Computed values

compound	space group	system	method	mode-averaged phonon linewidth normalized by frequency at 300 K with the r2SCAN meta-GGA [%]	wave-like tunneling fraction of the lattice thermal conductivity at 300 K from the Boltzmann transport equation with r2SCAN [%]
BaB6O4N4	C2/c	temperature: 300	Boltzmann equation in r²SCAN	2.8	8.16